Simulation summary

CoSi2(110) surface step SiCH2CHCH2(a) → CH2CHCH2(a) + Si(a) (Co/Si-terminated face) by harmonic transition-state theory on rev-vdW-DF2 (remark: this method missed its lab check on barriers) → log10(kf/s⁻¹) at 200 °C 3.6, log10(kf/s⁻¹) at 300 °C 5.1, log10(kf/s⁻¹) at 400 °C 6.3, log10 of the reverse rate constant in s⁻¹ at 300 °C, per site at unit coverages 7.0